Crystal & Symmetry & System & Method & Remark & Calculated energy gap [eV] & experimental value \\
\hline
triclinic CuGd$_{3}$O$_{6}$ & P$\bar{1}$, no. 2 & - & HSE06 & - & 2.17 & - \\
Rb2Na2TiO4 & I-42m & start: r²SCAN & GW (G₀W₀@r²SCAN) & - & 5.55 & - \\
rhombohedral strontium tellurite & R$\bar{3}$, no. 148 & - & HSE06 & - & 4.78 & - \\
monoclinic ZnAg$_{2}$SiO$_{4}$ & Pc, no. 7 & - & HSE06 & - & 2.23 & - \\
orthorhombic AlNb$_{5}$ & Cmmm, no. 65 & - & r²SCAN & - & 0.00 & - \\
triclinic tristrontium aluminate & P1, no. 1 & - & HSE06 & - & 4.70 & Sr3Al2O6 (Pa-3): band gap 6.3 eV \\
SrBi2O6 & P-31m & - & an optimally tuned hybrid with spin-orbit coupling & - & 3.30 & optical gap 2.0 eV (diffuse reflectance) \\
monoclinic HgCu$_{2}$SiTe$_{3}$Se & Cm, no. 8 & - & HSE06 & - & 0.72 & - \\
triclinic Ru$_{2}$Mg$_{3}$O$_{9}$ & P$\bar{1}$, no. 2 & - & HSE06 & - & 1.71 & - \\
monoclinic ScDyCaSe$_{4}$ & P2/m, no. 10 & - & r²SCAN & 4f levels left out & 1.43 & - \\
rhombohedral GaZnPS & R3m, no. 160 & - & HSE06 & - & 2.59 & - \\
BaMg2Se3 & Immm & - & G0W0 with spin-orbit coupling & - & 3.19 & - \\
orthorhombic CaScO$_{4}$B & Pnma, no. 62 & - & HSE06 & - & 6.19 & - \\
tetragonal GaCd$_{2}$CuTe$_{4}$ & I$\bar{4}$2m, no. 121 & - & DD-r²SCANH with spin-orbit coupling & - & 1.13 & - \\
Heusler GaCu$_{2}$Sc & - & - & r²SCAN & - & 0.00 & - \\
tetragonal Ta$_{2}$SrSb$_{2}$O$_{9}$ & I4/mmm, no. 139 & - & HSE06 & - & 2.93 & - \\